Simulation summary

Arsenic on the carbon site in 4H-silicon carbide (substitutional site 2b, coordination number 4 with Si ligands, mean bond length at the site 1.88 Å) was studied in r2SCAN, where its net atomic charge of As from Bader analysis, defect charge state +1 equals -2.04 e.
Within r2SCAN, arsenic on the gallium site in α-gallium oxide in R-3c is found to have a net atomic charge of As from Bader analysis, defect charge state +2 of 2.84 e and a net atomic charge of As from Bader analysis, defect charge state 0 of 1.76 e.
Within r2SCAN, an arsenic interstitial defect in zinc-blende gallium phosphide in F-43m is found to have a net atomic charge of As from Bader analysis, defect charge state +3 of -0.61 e, a net atomic charge of As from Bader analysis, defect charge state 0 of -0.40 e, a net atomic charge of As from Bader analysis, defect charge state -1 of -0.58 e and a net atomic charge of As from Bader analysis, defect charge state -3 of -0.58 e.
Arsenic on the indium site in zinc-blende indium phosphide in F-43m was studied in r2SCAN+rVV10, where its net atomic charge of As from Bader analysis, defect charge state +2 equals 0.32 e, its net atomic charge of As from Bader analysis, defect charge state +1 equals 0.36 e and its net atomic charge of As from Bader analysis, defect charge state 0 equals 0.39 e.
Within r2SCAN, As on B's site in zinc-blende BP in F-43m is found to have a net atomic charge of As from Bader analysis, defect charge state +2 of 0.09 e, a net atomic charge of As from Bader analysis, defect charge state +1 of 0.10 e and a net atomic charge of As from Bader analysis, defect charge state 0 of 0.11 e.
As on Ti's site in Pb2ZrTiO6 in R3m was studied in r2SCAN, where its net atomic charge of As from Bader analysis, defect charge state +1 equals 2.86 e and its net atomic charge of As from Bader analysis, defect charge state -1 equals 1.85 e.
Arsenic on the bismuth site in rhombohedral bismuth telluride was studied in r2SCAN+rVV10, where its net atomic charge of As from Bader analysis, defect charge state 0 equals 0.21 e.
Arsenic on the sulfur site in 2H-tungsten disulfide in P63/mmc was studied in r2SCAN+rVV10, where its net atomic charge of As from Bader analysis, defect charge state -1 equals -0.38 e.